DFT results

rhombohedral Pb4PtS2Se3 [R3m] was studied in r2SCAN, where its density equals 8.593 g/cm3, its average nearest-neighbor distance equals 2.881 Å, its unit-cell edge length a equals 4.178 Å, its lattice parameter c equals 50.81 Å and its avg. NN distance at the Pt site (6 neighbors) equals 2.636 Å.
tetragonal Hf3ZrFe4 [I4/mmm] (I4/mmm ordered phase, 50% dissimilar pairs) was studied in r2SCAN, where its density equals 11.54 g/cm3, its average nearest-neighbor distance equals 2.703 Å, its unit-cell edge length a equals 4.423 Å and its lattice parameter c equals 25.01 Å.
Within r2SCAN, monoclinic CsSc5S8 [C2/m] is found to have a density of 3.142 g/cm3, an average nearest-neighbor distance of 2.611 Å, a unit-cell edge length a of 19.17 Å, a b-axis length of 3.747 Å, a lattice parameter c of 9.330 Å and a conventional unit cell angle β of 104.4 °.
Within HSE06, cubic Ba2GaTaO6 [Fm-3m] is found to have a density of 7.904 g/cm3, an average nearest-neighbor distance of 2.169 Å, a unit-cell edge length a of 8.052 Å and an avg. NN distance at the Ta site (6 neighbors) of 1.995 Å.